Computed values

Q: What does r2SCAN give for BaMgZn2Ge2 (space group C2/m, no. 12)?
A: The DOS within ~0.4 eV of EF is 0.175 states/eV per atom and the highest Γ-point phonon frequency of the simulation cell is 232.8 cm-1.

Task: estimate the HSE06 result for InGa3PSb2As (space group Pmm2) (-1% uniaxial strain along [001]).
Answer: calculated VBM–CBM gap 0.51 eV